crystal & symmetry & case & functional & remark & result \\
\hline
YPd3Au4 & I4/mmm & (100) surface, 8.1 Å film & r²SCAN & doubtful & D(E) averaged from about 0.2 eV below to about 0.2 eV above E$_F$ 0.333 states/eV per atom \\
orthorhombic Sn$_3$SiO$_8$ & No. 71 & - & GGA-PBEsol & - & direction-averaged hole mass m$_h$ (harmonic mean) 1.376 m_0; Hill shear modulus 90.27 GPa; isotropic Young's modulus in the Voigt–Reuss–Hill (VRH) scheme 236.1 GPa; Poisson's ratio (Hill) 0.308; longitudinal sound velocity v$_l$ (polycrystalline) 7.128 km s⁻¹; transverse wave speed c$_T$ in a polycrystalline solid 3.756 km s⁻¹ \\
tetragonal Mn$_2$AgAuCu$_2$Al$_2$ & No. 115 & - & SOGGA & - & max. atomic spin moment m$_s$ 3.536 Bohr magnetons; MAE (positive for easy axis) 0.007 meV per atom; K$_{MCA}$ (> 0 for an easy axis) 0.084 MJ/m³; element-resolved orbital moment for the most magnetic element 0.003 Bohr magnetons \\
magnesium carbodiimide & - & (11$\bar{2}$0)-cut slab, thickness ≈ 8 Å, Zn substituted for the outermost Mg & HISS+SOC & - & IP 6.79 eV \\